Crystal	Symmetry	System	Theory	Remark	Defect formation energy [eV]
ordered MoS1.75Te0.25	Cm	neutral sulfur vacancy (V_S) (site 4 of 7), pure-element reservoirs, 24-atom supercell	optB88-vdW	doubtful: it includes the strain energy of another functional's geometry	3.04
CuAgCo2	I4/mmm	neutral cobalt vacancy (V_Co), pure-element reservoirs, 36-atom supercell	BEEF-vdW	doubtful: it includes the strain energy of another functional's geometry	0.60
epsilon carbide (Fe3C)	-	neutral interstitial carbon (C_i), C-rich environment, 24 atoms per supercell	HSE06 hybrid DFT	doubtful: it includes the strain energy of another functional's geometry	3.25
YZrZn4	F-43m	neutral Y vacancy, 24-atom cell, from the pure elements	DFT-LDA	doubtful: it includes the strain energy of another functional's geometry	2.32
cubic perovskite SrSiO3	-	neutral fluorine in an interstitial position (F_i), pure-element reservoirs, 40-atom supercell	DFT (PBEsol)	-	3.48
Ni4Hf3Si4	Immm	neutral nickel vacancy (V_Ni), pure-element reservoirs, 33-atom supercell	DFT-LDA	doubtful: it includes the strain energy of another functional's geometry	2.32
ZnRh3Nb2	P4/mmm	neutral niobium vacancy (V_Nb), pure-element reservoirs, 24-atom supercell	PET-OMAD-S (machine-learned potential)	-	2.16
Mg2ScGe	P4/mmm	neutral Sc vacancy, 32-atom cell, from the pure elements	DFT (PBEsol)	-	1.51